Simulation summary

Compound, Case, Theory, Remark, "Zr 3d5/2 core ionization energy (relative to the vacuum level of the surface with no adsorbate, calibrated using one experimental peak) [eV]"
clean m-ZrO2(-111), "surface Zr atom (bonded to 6 O, and to Cl of the adsorbate; 1.3 Å below the adsorbate-free surface's top heavy atom) beside reacted HCl (split into Cl (on Zr) and H (on O)), coverage 0.75 per nm²", PBEsol ΔSCF on r2SCAN+rVV10 geometries, "its lab check passed, but had no case like this; its calibration, in a metal, may not carry over; other products may be lower; less sure for a transition metal in a compound", 186.48